Computed values

Q: What does RPBE//r2SCAN+rVV10 give for the etch step *OH + *OH → *O + H2O(g) (H2O forming from OH and a neighbouring OH; once the site has reacted with 2 HF) on bare monoclinic ZrO2(001) (1.07 nm² cell) (remark: not checked against measurements; a better way to the gas may need less; the initial surface may have a lower form; the surface is metastable, as it has a lower form)?
A: The overall barrier height (greatest energy of any state above any preceding one, desorption steps included) is 1.54 eV.

Q: What does rev-vdW-DF2 give for outward diffusion of N at the Al/Ni-terminated NiAl(110) surface (the most weakly bound atom of an adsorbed layer of 5.7 N atoms/nm² (4 per cell), with the others left on the surface, from its most stable site up to 2.15 Å deep to that on the surface) (remark: not checked against measurements)?
A: The overall activation barrier E_a (not ZPE-corrected) is 0.97 eV, the change in the energy barrier on including zero-point energy is -0.02 eV and the pre-exp. factor (300 °C) is 7.4e+12 s⁻¹.

Task: estimate the RPBE on rescaled rev-vdW-DF2 geometries result for the outward C diffusion step at the NiSi(010) surface terminated by Ni and Si (axes b < a < c, 1.7 C atoms/nm², from its most stable site up to 2.15 Å deep to that on the surface) (remark: not checked against measurements; a host atom moved far off its site; the saddle leads to a state with a displaced host atom).
Answer: overall activation barrier E_a (not ZPE-corrected) 0.68 eV

Task: estimate the rev-vdW-DF2//r2SCAN+rVV10 result for the reaction O-H* + SiMe3(OEt) → O-SiMe3* + EtOH (first ligand exchange) on hydroxyl-covered α-Al2O3(0001) surface bearing 15.3 bridging OH groups nm⁻² (1.37 nm² cell) (remark: r2SCAN+rVV10 missed its lab check on barriers; the path ends above the lowest product, and the step's own rise may be far lower).
Answer: overall kinetic barrier for reaction and desorption (largest cumulative climb between any state and a later one) 2.24 eV

Task: estimate the r2SCAN+rVV10 on rescaled rev-vdW-DF2 geometries result for fluorine in-diffusion at Pd(111) (1.7 F atoms/nm², from its most stable site on the surface to that 2.15 to 4.3 Å deep) (remark: not checked against measurements; the saddle leads to a state with a displaced host atom).
Answer: overall activation barrier E_a (not ZPE-corrected) 3.80 eV

Task: estimate the rev-vdW-DF2 result for N migration (outward) at Al3Ti(110) (Al termination) (1.4 N atoms/nm², from its most stable site up to 2.15 Å deep to that on the surface) (remark: not checked against measurements).
Answer: overall activation barrier E_a (not ZPE-corrected) 0.99 eV, change in the energy barrier on including zero-point energy -0.02 eV and pre-exp. factor (300 °C) 5.6e+12 s⁻¹

Task: estimate the ωB97M-V//r2SCAN+rVV10 result for the reaction O-H* + O-Hf(OMe)3* → (O)2Hf(OMe)2* + MeOH (later ligand exchange; following O-H* + Hf(OMe)4 → O-Hf(OMe)3* + MeOH; the grafted Hf is bonded to two O of the surface) on hydroxylated monoclinic HfO2(-111), with 2.3 terminal OH and 2.3 bridging OH per nm² (1.31 nm² cell) (remark: r2SCAN+rVV10 missed its lab check on barriers; the path ends above the lowest product, and the step's own rise may be far lower).
Answer: overall kinetic barrier for reaction and desorption (largest cumulative climb between any state and a later one) 3.71 eV

Task: estimate the HSE06-D3(BJ)//r2SCAN+rVV10 result for the reaction O-SiH2I* + O → O-SiHI* + OH (hydrogen abstraction by a radical; following O-H* + SiH2I2 → O-SiH2I* + HI; the grafted Si is bonded to one O of the surface) on α-cristobalite SiO2(101) with 4.9 single silanols per nm² (1.63 nm² cell) (remark: not checked against measurements; a spin crossing wasn't calculated; a structure isn't fully relaxed; no saddle was found).
Answer: overall kinetic barrier (largest E_later − E_earlier over all pairs of states, counting desorption) 0.34 eV

Q: What does rev-vdW-DF2 give for the outward S diffusion step at the TiSi(210) surface terminated by Si and Ti (axes b < c < a, 1.0 S atoms/nm², from its most stable site up to 2.15 Å deep to that on the surface) (remark: not checked against measurements; metastable, as a structure with a displaced host atom lies over 1 eV lower; the saddle leads to a state with a displaced host atom)?
A: The overall activation barrier E_a (not ZPE-corrected) is 0.20 eV, the change in the energy barrier on including zero-point energy is -0.02 eV and the pre-exp. factor (300 °C) is 6.7e+12 s⁻¹.

Q: What does HSE06-D3(BJ)//r2SCAN+rVV10 give for the ligand transfer F* + Si(CH3)3(NMe2) → NMe2* + SiF(CH3)3, which hands NMe2 to the added Al atom (originally bonded to 5 F) on α-AlF3 (01-12) surface with one additional AlF3 unit on it (1.92 nm² cell) (remark: r2SCAN+rVV10 missed its lab check on barriers; the product has a lower form)?
A: The overall barrier height with desorption, max(E_j − E_i) for state j after state i is 2.29 eV.

Task: estimate the rev-vdW-DF2 result for sulfur in-diffusion at Ru(10-10) (1.4 S atoms/nm², from its most stable site on the surface to that 2.15 to 4.3 Å deep) (remark: not checked against measurements; the saddle leads to a state with a displaced host atom).
Answer: overall activation barrier E_a (not ZPE-corrected) 6.61 eV

Task: estimate the ωB97M-V//r2SCAN+rVV10 result for the ligand transfer F* + SOCl2 → Cl* + SOFCl, which hands Cl to a top Mg atom (originally bonded to 5 F) on (110) MgF2 surface (1.58 nm² cell) (remark: r2SCAN+rVV10 missed its lab check on barriers; a lower path may exist; the product has a lower form).
Answer: overall barrier height with desorption, max(E_j − E_i) for state j after state i 2.11 eV